Simulation summary

## Li2TaNbO6 (R3), neutral O interstitial, 40-atom cell
HSE06@PBE results
calculated widest gap in the density of states around E<sub>F</sub>: 4.939 eV
calculated energy separation between the highest filled and lowest empty states: 4.939 eV

## monoclinic InAl<sub>2</sub>N<sub>3</sub> (Cm), V<sub>In</sub><sup>0</sup> defect (site 1 of 2), 36-atom supercell, elemental reference states
PBEsol+D3 results
remark: doubtful: it includes the strain energy of another functional's geometry
formation energy E<sub>f</sub>: 6.32 eV